Computed values

[r2SCAN+rVV10] (2×1)-reconstructed Si(100) surface with each dimer atom capped by a single F, etch step (*Si)2(*SiF)Si• + NF3(g) → (*Si)2(*SiF)SiF + NF2(g) (the dangling bond taking F from NF3), simulation cell of 1.18 nm²: Si-F distance at the transition state (a bond that the reaction forms) = 2.47 Å, fluorine–nitrogen separation in the transition state for the bond that breaks = 1.57 Å, lower limit on the imaginary-mode frequency ν_i at the saddle point = 427 cm⁻¹